DFT results

When a nonpolar o-phase (Pbcn) HfO2 (100) film with 6 layers of metal ions and vacuum on both sides (indices for (a, b, c) = (4.9, 5.7, 5.2) Å, 1 HF(ads) per 30 Å² on each side) is calculated with r2SCAN on r2SCAN+rVV10 geometries (remark: not checked against measurements; sensitive to the arrangement of H), the abs(E_vac(top face) − E_vac(bottom face)) is 0.01 eV.
When a vacuum-separated ZrO2 (010) slab containing 6 cation layers and constructed from the monoclinic structure (space group P21/c) (2 HCl adsorbed on each surface per 27 Å² cell) is calculated with HSE06 on r2SCAN+rVV10 geometries (remark: not checked against measurements; sensitive to the arrangement of H), the abs(E_vac(top face) − E_vac(bottom face)) is 0.00 eV and the change in ionization potential relative to the bare film (from the bulk VBM, averaged over both surfaces) is 0.43 eV.